First-principles data

Ge7Si3 (Imm2) was studied in PBE (remark: doubtful), where its conduction-band effective mass equals 0.26 m_e.

Ba2CaOsO6 (Fm-3m) (+0.5% biaxial strain in the (111) plane) was studied in PET-OMat-S (machine-learned potential) (remark: not the ground state), where its strain energy equals 0.404 meV/atom and its mean in-plane normal stress in the tension-positive convention equals 0.881 GPa.

Sc$_{3}$Ti$_{2}$N$_{3}$O$_{4}$ (I$\bar{4}$m2, no. 119) was studied in SevenNet-0 (machine-learned potential), where its average volume per atom equals 11.5 A^3/atom.

BaTaO$_{3}$ (Pm$\bar{3}$m, no. 221) was studied in LDA, where its average volume per atom equals 13.2 A^3/atom.

Within PET-OMat-S (machine-learned potential), HgCd$_{2}$S$_{2}$Se (P3m1, no. 156) (-2.4% biaxial strain in the (0001) plane) is found to have an average volume per atom of 26.9 A^3/atom.

TiMoN2 (P-6m2) was studied in PET-OMAD-S (machine-learned potential), where its C$_{44}$ equals 179.4 GPa.

Sr$_{2}$HfSnO$_{6}$ (I4/m, no. 87) was studied in PBE, where its conduction-band effective mass equals 0.38 m_e.

Within PET-MAD-S 1.6 (machine-learned potential), WC-type niobium nitride (+1% biaxial strain in the (0001) plane, other dimensions held) is found to have a minimum optical phonon frequency ω$_{min}$ at the Γ point (imaginary modes negative) of 487.1 cm^-1.

Within r²SCAN, CuIn (R$\bar{3}$m, no. 166) (remark: doubtful) is found to have a ⟨v$_{F}$⟩ of 11.37 10⁵ m/s.

Mo4S2Se3Te3 (Pm) (-0.75% uniaxial strain along [100]) was studied in LDA, where its electronic density of states near the Fermi level (within about 0.4 eV) equals 0.367 states/eV per atom.

Within PBE, MgZnO$_{2}$ (Cm, no. 8) (+4.5% uniaxial strain along [010]) is found to have a d$_{max}$ from O to its first coordination shell of 2.030 Å and an avg. transverse strain ε$_{T}$ of -1.669 %.

Within PBE, Hf$_{2}$ZrMoO$_{8}$ (Amm2, no. 38) is found to have a cell length a of 3.570 Å, a unit cell dimension b of 7.165 Å, a lattice constant c of 10.28 Å, a theoretical density of 8.492 g cm⁻³ and an avg. NN distance r$_{NN}$ of 2.081 Å.

Within PBE+D3(BJ), SnReS$_{2}$Te$_{2}$ (P$\bar{6}$m2, no. 187) is found to have an average volume per atom of 22.8 A^3/atom.

Within PBE, MgCu$_{2}$N$_{2}$ (P$\bar{3}$m1, no. 164) is found to have a calculated band gap of 0.00 eV.

Within CHGNet 0.3.0 (machine-learned potential), YHg (Pm$\bar{3}$m, no. 221) (on the lattice of YZn) is found to have an incompressibility of 131 GPa.

Within r²SCAN, AuCu (Amm2, no. 38) is found to have an electronic density of states near the Fermi level (within about 0.2 eV) of 0.239 states/eV per atom and a ⟨v$_{F}$⟩ of 12.36 10⁵ m/s.

Within PBEsol, HfZrGe$_{2}$O$_{8}$ (I$\bar{4}$, no. 82) (-0.8% biaxial strain in the (001) plane) (remark: doubtful) is found to have a hole eff. mass (directional harmonic avg.) of 1.447 m_e.

PdCuSn$_{8}$ (C222, no. 21) (+1.2% uniaxial strain along [100]) was studied in MACE-MPA-0 (machine-learned potential), where its average volume per atom equals 24.7 A^3/atom.

Within HSE06@PBE, an isolated sheet of CaPb$_{3}$I$_{8}$ (+1.5% biaxial strain in its plane) is found to have a calculated minimum direct band gap of 3.773 eV.

Within PBEsol, Ba2TaRuO6 (P4/mmm) (-3% uniaxial strain along [100]) is found to have a total magnetic moment per atom of 0.01 μB/atom.

Experiment gives ZrSe2 (P-3m1) a density of 5.47 g/cm³. Within r2SCAN+D3(BJ), zirconium diselenide (ZrSe$_{2}$) (Pca2$_{1}$, no. 29) is found to have a theoretical density of 6.008 g cm⁻³, an avg. NN distance r$_{NN}$ of 2.646 Å, a cell length a of 6.704 Å, a unit cell dimension b of 6.380 Å, a lattice constant c of 6.440 Å and a shortest Zr nearest-neighbor distance of 2.597 Å.

Si$_{2}$GeO$_{6}$ (C222, no. 21) (at 20 GPa) was studied in rigid-ion Morse (force field), where its average volume per atom equals 9.9 A^3/atom.

Within PBEsol, TaNbV$_{2}$O$_{10}$ (Pm, no. 6) (-1.2% biaxial strain in the (100) plane) is found to have a minimum optical phonon frequency ω$_{min}$ at the Γ point (imaginary modes negative) of 32.03 cm^-1, a one-third of the trace of the high-frequency dielectric tensor of 5.511 and a zero-frequency electronic refractive index (directional average) of 2.348.

Within LDA, TeSe3 (P4/mmm) (remark: doubtful) is found to have an electronic density of states near the Fermi level (within about 0.2 eV) of 0.489 states/eV per atom.